Computed values

Q: What does r²SCAN give for the Sn-H pair (Sn_Si–H_i) in diamond cubic elemental silicon (charge +1) (remark: such values missed their lab check; one k-point can split like atoms by about 0.3 eV; the frozen core may make Si's shifts 10 to 20% too large)?
A: The initial-state Si 2p BE shift vs. the perfect crystal (avg. of 4 atoms, 4.2 Å from defect center) is 0.30 eV and the Si 2p binding energy shift relative to defect-free bulk in the initial-state approximation (single atom 4.4 Å from the defect centre) is 0.34 eV.

Task: estimate the r²SCAN result for As on Si's site next to S on O's site in alpha-quartz SiO2 (space group P3221) (charge -1) (remark: such values missed their lab check; the frozen core may make Si's shifts 10 to 20% too large).
Answer: Si 2p binding energy shift relative to defect-free bulk in the initial-state approximation (single atom 2.7 Å from the defect centre) -0.92 eV, Si 2p binding energy shift relative to defect-free bulk in the initial-state approximation (single atom 3.1 Å from the defect centre) -1.54 eV, Si 2p binding energy shift relative to defect-free bulk in the initial-state approximation (single atom 3.3 Å from the defect centre) -1.01 eV, Si 2p binding energy shift relative to defect-free bulk in the initial-state approximation (single atom 3.7 Å from the defect centre) -1.39 eV and Si 2p binding energy shift relative to defect-free bulk in the initial-state approximation (single atom 4.0 Å from the defect centre) -0.73 eV